formula & case & method & remark & IIR per cell (in-plane, x + y) [km/mol] \\
\hline
α-cristobalite SiO2(101) with 4.9 single silanols per nm² & band of the bend of OH bonded to Si (the 2nd highest in wavenumber of 3 such; one mode per cell) at the reacting site after the step O-H* + Mo(NtBu)2(NMe2)2 → O-Mo(NtBu)2(NMe2)* + HNMe2, 1.6 nm² cell & GGA-PBEsol & not checked against measurements; the product may have lower forms; rough, from few k-points & 56 \\